Crystal & Space group & Functional & Nearest neighbours (U–Se) [Å] & Nearest neighbours (Y–Se) [Å] & Nearest neighbours (K–Se) [Å] \\
\hline
K₃Y₃USe₈ & R-3m & r²SCAN+rVV10 & 2.86 & 2.87 & 3.28 \\